DFT results

ordered Mg$_{0.2}$Zn$_{0.8}$S (I-4, No. 82) by G0W0@HSE06 → smallest direct quasiparticle gap from G0W0 on top of HSE06 4.31 eV, difference between the lowest direct and fundamental band gaps (E$_{dir}$ − E$_{g}$) from G₀W₀ on top of HSE06 0.00 eV
BaGaF$_{5}$ (P2$_{1}$2$_{1}$2$_{1}$, No. 19) by G0W0@HSE06 → smallest direct quasiparticle gap from G0W0 on top of HSE06 11.32 eV, difference between the lowest direct and fundamental band gaps (E$_{dir}$ − E$_{g}$) from G₀W₀ on top of HSE06 0.00 eV